DFT results

When monoclinic CH7P7O4 (#7) (-1% biaxial strain in the (100) plane) is calculated with r2SCAN+D3(BJ)-ATM, the effective mass of electrons is 2.60 m_e. When tetragonal NaCd2InSe4 (#121) (on the lattice of AgCd2InSe4) is calculated with PBEsol, the average distance from each atom to its closest neighbor is 2.595 Å and the average of the 4 shortest interatomic distances from the Na site is 2.713 Å. When orthorhombic Y8C2BiPb3 (#38) (-0.8% biaxial strain in the (001) plane) is calculated with HSE12s, the theoretical energy gap is 0.00 eV. When trigonal KNiGaF6 (#149) (spins up-up-down) is calculated with PBEsol, the average distance from each atom to its closest neighbor is 2.005 Å. We ran PBEsol on hexagonal Co6BSiGe (#174) (no spin) and found that its density of states within about 0.2 eV of the Fermi energy is 1.607 states/eV per atom and its energy difference ΔE relative to the calculation started from ferromagnetic (FM) order is 32.94 meV per Co atom. We ran PBEsol on hexagonal Co4ZnGaN2 (#187) and found that its density of states within about 0.2 eV of the Fermi energy is 0.500 states/eV per atom, its G_VRH is 75.47 GPa, its aggregate Young's modulus Y (VRH) is 201.5 GPa, its elastic tensor component C11 is 283.4 GPa, its elastic tensor component C12 is 163.7 GPa and its elastic tensor component C13 is 142.3 GPa. When orthorhombic Fe2Co3PtNi2 (#65) is calculated with PBEsol (remark: doubtful), the MCA energy (positive for easy-axis anisotropy) is 0.079 meV per atom and the magneto-crystalline anisotropy energy (MAE) per volume (positive values favour an easy axis) is 1.128 MJ/m³. When AgNiI4 (C2) is calculated with SOGGA11, the theoretical energy gap is 0.00 eV. We ran HSE06 on Sc2Ag2Cu2MgIn (P-4m2) (on the lattice of Sc2Ag2Cu2InGa) and found that its theoretical energy gap is 0.00 eV. We ran PBEsol on orthorhombic Mn2Al3Ga3 (#21) (+2.4% biaxial strain in the (001) plane) and found that its maximum first-shell Mn–neighbour separation r_max is 2.762 Å and its perpendicular strain ε_⊥ along the (001) normal is -1.267 %. We ran SG4 on orthorhombic Lu2Sc6SbAs7 (#44) (+1% uniaxial strain along [010]) and found that its energy difference ΔE with respect to the unstrained lattice is 1.010 meV per atom and its stress along the uniaxial loading direction (positive for tension) is 1.705 GPa. When tetragonal Sr4Hf3O10 (#139) is calculated with r2SCAN, the directional harmonic mean hole mass ⟨1/m_h*⟩⁻¹ is 1.367 m_e. We ran r2SCAN on CsSn2Br5 (I4/mcm) (+3% uniaxial strain along [110]) and found that its energy difference ΔE with respect to the unstrained lattice is 2.031 meV per atom and its stress along the uniaxial loading direction (positive for tension) is 0.613 GPa. We ran MACE-MPA-0 (machine-learned potential) on Ag4Cu5 (I4/mmm) (remark: without LO-TO splitting) and found that its highest phonon wavenumber at q = 0 (without LO–TO splitting) is 216 cm-1. When InSbF6 (C2/m) is calculated with LDA (remark: doubtful: the cell may not be fully relaxed), the directional harmonic mean hole mass ⟨1/m_h*⟩⁻¹ is 1.076 m_e. We ran PBEsol on Ti2Ru2Co2ZnAl (P-4m2) and found that its heat of formation is -0.53 eV per atom.